Simulation summary

With r²SCAN+rVV10, we obtain for the etch step (*N)(*O)2Si(NH2) + HF(g) + HF(g) → (*N)(*O)2SiF + HF(g) + NH3(g) (HF replacing NH2, with a second HF as the proton's relay) on amorphous Si2N2O with 1.7 NH2, 3.4 OH and 3.4 NH per nm² (at the Si that starts bonded to O at 1.63, O at 1.64, N at 1.71 and N at 1.72 Å, whose 1.71 Å bond breaks, 1.18 nm² cell) (remark: this method missed its lab check on barriers; a higher saddle may lie on the way; its edge-sharing tetrahedra may be unusually reactive; one patch of a glass that a learned potential made; one site of one small amorphous model; the saddle covers only a later part of the step; the saddle covers only part of the step; the surface is metastable, as it has a lower form) a transition-state energy relative to the adsorbed products of 0.64 eV.